DFT results

## Cl at the coincidence interface of Ru(0001) with β-Si$_3$N$_4$(0001), one solute atom per 1.58 nm², matched at 25:3 surface cells, rotated by 30°, Si3N4 strained by 2.6% and 2.6%
RPBE results
remark: the same calculation in r2SCAN missed its lab check; an idealized interface, with no sites tried inside the Si3N4; includes a transfer of charge that parted faces wouldn't have
Rice-Wang change in the work of separation per solute atom (negative if embrittling) (solute on the Si3N4 fracture surface): -3.16 eV

## bare GaAs (110) substrate, Cl atom (in Cl3Hf; bonded to Hf; one of 3 alike) of the adsorbed product of the step HfCl4 → HfCl3* + Cl*, coverage 0.74 per nm²
PBEsol ΔSCF on r2SCAN+rVV10 geometries results
remark: not checked against measurements; the product may have lower forms
core-level Cl 2p3/2 binding-energy shift (relative to Cl bonded to Hf in gaseous HfCl4): -1.44 eV

## clean Cu(111), reaction BuPO3H2 → O2P(OH)Bu* + H* (by O-H scission; BuPO3H2 = butylphosphonic acid), 1.48 nm² cell
r2SCAN+rVV10 results
O-H distance at the transition state (a bond that the reaction breaks): 1.41 Å
lower bound on the transition state's imaginary frequency: 1171 cm-1
zero-point correction to the transition-state energy (relative to the separated reactants): -0.22 eV

## cyclo[C(C(C)(CH$_2$))CCHC(CH$_2$)CHCH]/Ru(10-15) adsorption system
RPBE//rev-vdW-DF2 results
remark: the same calculation in rev-vdW-DF2 missed its lab check
formation energy (against CH4(g) and H2(g)): 11.60 eV

## α-arsenic selenide, Ge substituting for Se, on the 4e site with 2 As neighbours at a mean 2.43 Å
HSE06 hybrid DFT results
distance from the Ge atom to its nearest neighbour, As (charge -2): 2.48 Å
displacement of the Ge atom from the lattice site (charge -2): 0.63 Å

## substitutional Li on the Ta site in amorphous TaN, mean over sites
r2SCAN meta-GGA results
remark: not checked against measurements; a learned potential made the glass; some hops differ from the host atom's; only 2 sites gave a value; sites were chosen for an easy hop of the host's atom
binding energy to a neighbouring Ta vacancy (positive if they attract): 0.09 eV
activation energy of the vacancy hop relative to Ta's own (barrier difference less binding): -1.91 eV

## excess Pb atom in non-crystalline SiO$_2$, mean over cells' lowest sites
DD-PBE0 on r2SCAN geometries results
remark: not checked against measurements; a learned potential made the glass
transition level above valence band (+2/+1): 5.17 eV
transition level above valence band (+1/0): 6.79 eV

## bare (100)-oriented silicon surface with asymmetric dimers in a primitive (2×2) pattern, surface Si atom (bonded to 3 Si, and to Cl of the adsorbate; 0.3 Å below the adsorbate-free surface's top heavy atom) beside the adsorbed product of the step SiMe3Cl → SiMe3* + Cl*, coverage 0.85 per nm²
r2SCAN on r2SCAN+rVV10 geometries results
remark: the product may have lower forms
Bader charge of Si (ground state): 0.52 e
Bader charge of Si (with the core hole, counting its charge): -0.53 e

## adsorbate layer of OH on Si-terminated RhSi(011) with the MnP structure (axes c > a > b), 1.58 nm² cell
rev-vdW-DF2 results
remark: the surface itself rearranges; lies above a mixture of thinner and denser layers in rev-vdW-DF2
work function (6.3 per nm²): 4.86 eV
mean Bader charge per adsorbate (6.3 per nm²): -0.78 e
work function (7.6 per nm²): 4.99 eV
mean Bader charge per adsorbate (7.6 per nm²): -0.78 e
work function (10.1 per nm²): 4.64 eV
mean Bader charge per adsorbate (10.1 per nm²): -0.79 e

## interstitial O in amorphous In-Ga-Zn oxide (In:Ga:Zn = 2:1:1), at a site where it rests at charge 0 as a peroxide ion, with O bonded to In at 2.12 Å, In at 2.22 Å, and O bonded to Zn at 2.01 Å, In at 2.16 Å, Fermi level at the conduction band minimum, against ½O2
HISS results
remark: a learned potential made the glass; not checked against measurements, and a related check on crystals missed; a single hole may be bound too weakly; one site in one model
formation energy (charge -1): 0.34 eV

## amorphous hydrogenated silicon carbonitride (a-SiCN:H) containing 39 at.% hydrogen (Si$_{36}$N$_{22}$C$_{28}$H$_{54}$ model), reaction Si-H + H2 → Si-H + H2 of one molecule with one Si-H bond, at one 1.5 Å bond picked as typical, with the attacked Si bonded to 1 H, 1 N and 2 C, and the leaving H to 1 Si
PBE0-D3(BJ) on r2SCAN+rVV10 geometries results
remark: the same calculation in r2SCAN+rVV10 missed its lab check on reaction energies; the glass is a bond-switching model; an exchange, so it measures only a rearrangement of the glass
reaction energy (from the free gas and the empty glass, with the by-product removed to the gas, negative if favourable): 0.00 eV

## bare (-111) surface of monoclinic HfO$_2$, C atom (in C4H10N; bonded to N and 3 C) of reacted SiH2(NHtBu)2 (split into C4H12NSi (on Hf and O) and C4H10N (on Hf)), coverage 0.76 per nm²
HSE06 ΔSCF on r2SCAN+rVV10 geometries results
remark: not checked against measurements; other products may be lower
core-level C 1s binding-energy shift (relative to C bonded to N and 3 C in gaseous SiH2(NHtBu)2): -0.50 eV

## bare Mo(110), surface Mo atom (bonded to 10 Mo, and to S of the adsorbate; level with the adsorbate-free surface's top heavy atom; one of 2 alike) beside reacted MeSH (split into CH3S (on Mo) and H (on Mo)), coverage 0.89 per nm²
r2SCAN ΔSCF on r2SCAN+rVV10 geometries results
remark: its lab check passed, but had no case like this; other products may be lower
core-level Mo 3d5/2 binding energy (from the Fermi level, calibrated to one measured line): 227.72 eV
core-level Mo 3d5/2 binding-energy shift (relative to the substrate's own line): -0.17 eV
initial-state part of the Mo 3d5/2 shift (relative to the substrate's own line): -0.06 eV
final-state (screening) part of the Mo 3d5/2 shift (relative to the substrate's own line): -0.11 eV

## O-site N in amorphous Ga-Zn mixed oxide ([Ga]:[Zn] = 1:1), at an O site originally bonded to Ga at 1.89 Å, Zn at 1.94 Å, Zn at 1.97 Å, Zn at 2.05 Å, Fermi level at the conduction band minimum, against ½N2 and ½O2
r2SCAN meta-GGA results
remark: a learned potential made the glass; not checked against measurements, and a related check on crystals missed; a single hole may be bound too weakly; one site in one model
formation energy (charge 0): 4.53 eV

## OH-terminated α-cristobalite SiO$_2$(101) (single silanols, 4.9 OH/nm²), reaction O-H* + MoOCl4 → O-MoOCl3* + HCl, 1.63 nm² cell
r2SCAN+rVV10 results
H-Cl distance at the transition state (a bond that the reaction forms): 1.54 Å
Mo-O distance at the transition state (a bond that the reaction forms): 2.05 Å
O-H distance at the transition state (a bond that the reaction breaks): 1.24 Å
Mo-Cl distance at the transition state (a bond that the reaction breaks): 2.88 Å
lower bound on the transition state's imaginary frequency: 685 cm-1
zero-point correction to the transition-state energy (relative to the separated reactants): -0.13 eV

## amorphous form of In$_2$O$_3$, O atom (bonded to 3 In; 2.60 Å from the defect) at interstitial H (charge -1; as H on metal; nearest metals In at 1.9 Å, In at 2.0 Å, In at 2.9 Å, In at 3.1 Å and In at 3.1 Å)
LAK on r2SCAN geometries results
remark: such values missed their lab check; a learned potential made the glass; usually not the lowest form at this charge
quadrupole coupling C_Q of ¹⁷O: 5.51 MHz

## ZrCp(NMe2)3 adsorbed on bare Ge(100), with buckled dimers (p(2×2)), coverage 0.78 per nm², intact
ωB97M-V//r2SCAN+rVV10 results
remark: the same calculation in r2SCAN+rVV10 missed its lab check
adsorption energy (negative if bound): -2.33 eV

## gas-phase reaction AsH2(OtBu) → AsH2 + OtBu
ωB97M(2)//PBE0-D3(BJ) results
remark: not checked against measurements
bond dissociation enthalpy at 298 K: 281.9 kJ/mol

## cubic diamond (carbon), substitutional Pd dopant, charge +2, no free-carrier scattering, 1e20 defects/cm³
HSE06 (partly with r2SCAN force constants) + T-matrix and Boltzmann transport results
remark: the same calculation in r2SCAN missed its lab check on dopants that give free carriers; from a small supercell, whose images affect the defect strongly
lattice thermal conductivity at 300 K (with only the defect's mass change): 582 W/(m K)
lattice thermal conductivity at 300 K (with only the defect's force-constant change): 964 W/(m K)

## the gas-phase dissociative ionization e⁻ + MoHF5 → MoHF4 + F⁺ + 2 e⁻
PBE0-D3(BJ)//ωB97X-D3(BJ) results
remark: not checked against measurements
thermochemical threshold energy at 0 K: 20.77 eV

## gas-phase dissociative ionization e⁻ + GeEt3 → GeEt2 + C2H5⁺ + 2 e⁻
B2GP-PLYP-D3(BJ)//ωB97X-D3(BJ) results
remark: not checked against measurements
thermochemical threshold energy at 0 K: 10.03 eV

## cobalt disilicide (CoSi$_2$) (Fm-3m), substrate-free layer, 1.13 nm thick, parallel to the (110) plane, 6 atomic layers, with 5 F atoms/nm² adsorbed in an ordered layer on the top face
PBEsol on rescaled r2SCAN geometries results
density of states at the Fermi level (per atom of the conductor): 0.419 states/(eV atom)

## gas-phase dissociation Si(OH)(OEt)2 → Si(OEt)2 + OH
ωB97M-V//ωB97X-D3(BJ) results
remark: not checked against measurements
bond dissociation energy at 0 K: 3.19 eV

## disilicon dinitride oxide (Si$_2$N$_2$O) (Cmc2$_1$), H interstitial defect, charge -1, C1 symmetry, local vibrational mode: the 2nd highest of 2, a bend or wag of H across its bond to Si
r2SCAN meta-GGA results
remark: may lie within the host's longitudinal optical band
share of the mode's kinetic energy (on the defect's H): 0.86